DFT results

Crystal; System; Theory; Remark; Standard deviation of the full EPR spectrum due to In, Ga and H hyperfine splittings [mT]; Square root of the second central moment of the full EPR spectrum due to In, Ga and H hyperfine interactions without the nucleus contributing most [mT]; Participation ratio (PR) of the spin density as a fraction of a roughly 170-atom cell
reduced-density amorphous InGaZnO4 (ρ = 5.24 g cm⁻³); "interstitial H (charge 0; as H on metal; nearest metals Zn at 1.8 Å, Ga at 3.1 Å, Zn at 3.2 Å, In at 3.2 Å and In at 3.3 Å)"; r2SCAN meta-GGA; "not checked against measurements; a learned potential made the glass; this form is never the stable one in HSE06"; 19.4; 4.3; 0.025